Calculations on an ordered monolayer of the thiol C4H10S (R-SH → RS* + ½ H2, R = butyl) on pristine (100) facet of Cu (Γ = 4.51 molecules nm⁻², 2/cell) with rev-vdW-DF2 (remark: this kind of calculation missed its lab check; without the metal adatoms that real thiolates bind; such changes were mostly too negative) yield a work function change upon coating of -1.40 eV.